DFT results

Within r2SCAN+rVV10, a neutral Pb atom on Ge's site in clean strained-Ge (001) surface (2×1, −3.0% in-plane strain) (1.20 nm² cell) (remark: this method missed its lab check; includes a rearrangement of the surface) is found to have a segregation energy from the ninth atomic layer to the second atomic layer (negative if favourable) of -0.59 eV, a segregation energy from the ninth atomic layer to the third atomic layer (under a dimer row) (negative if favourable) of -0.37 eV and a segregation energy from the ninth atomic layer to the fourth atomic layer (under a dimer row) (negative if favourable) of -0.06 eV.
Within RPBE//r2SCAN+rVV10, a neutral N atom on Si's site in H/Si(001)-(2×1) with ε∥ = +1.5% (2.44 nm² cell) (remark: r2SCAN+rVV10 missed its lab check; includes a rearrangement of the surface; the dopant has lost some of that site's bonds) is found to have a segregation energy from the ninth atomic layer to the second atomic layer (negative if favourable) of -0.90 eV.
A neutral N atom on Ge's site in Ge(001)-(2×1):Cl (1.28 nm² cell) was studied in RPBE//r2SCAN+rVV10 (remark: r2SCAN+rVV10 missed its lab check; includes a rearrangement of the surface), where its segregation energy from the ninth atomic layer to the second atomic layer (negative if favourable) equals -0.55 eV, its segregation energy from the ninth atomic layer to the third atomic layer (between the dimer rows) (negative if favourable) equals 0.24 eV and its segregation energy from the ninth atomic layer to the fourth atomic layer (between the dimer rows) (negative if favourable) equals 0.19 eV.
A neutral Ga atom on Si's site in clean Si(001)-2×1, strained by −1.5% in its plane (2.29 nm² cell) was studied in RPBE//r2SCAN+rVV10 (remark: r2SCAN+rVV10 missed its lab check; includes a rearrangement of the surface; may include the trapping of the dopant's carrier), where its segregation energy from the ninth atomic layer to the second atomic layer (negative if favourable) equals -0.42 eV.